DFT results

Ba2SnO4 (space group I4/mmm, no. 139), (001)-oriented surface, 6.7 Å thick film by rigid-ion Morse (force field) -> surface energy 0.6 J/m²